Simulation summary

tetragonal BaSrTi2O6 (No. 107), biaxial ε∥ = -1.2%, (001) plane by r2SCAN → energy relative to the unstrained cell 3.788 meV/atom, mean in-plane stress, positive in tension -3.960 GPa
trigonal IrNi7Si4 (No. 164) by revPBE → formation energy -0.46 eV per atom
tetragonal Sr2MgWO6 (No. 127) by r2SCAN → density 6.276 g/cm³, mean distance to the nearest neighbour 2.055 Å, lattice constant a 5.546 Å, lattice constant c 8.247 Å
orthorhombic Gd3WB6Si (No. 63) by PBE+U → largest spin moment on one atom 6.940 μB
monoclinic InGa2AsSb2 (No. 8), [100] axis strained by +2.4%, remaining dimensions unchanged by PBEsol → energy relative to the unstrained cell 4.860 meV/atom, uniaxial stress, positive in tension 2.332 GPa
tetragonal MgCdCu2O4 (No. 99) by LAK → density of states within about 0.2 eV of the Fermi level 0.217 states/eV per atom
orthorhombic MnFe2Ni9 (No. 65) by BLYP → computed band gap 0.00 eV
trigonal Ag6TeSe5 (No. 156), -4.5% (0001) biaxial strain, out-of-plane dimension fixed by PBE → mean distance to the nearest neighbour 2.533 Å, shortest distance from Ag to its first shell of neighbours 2.550 Å, longest distance from Ag to its first shell of neighbours 2.718 Å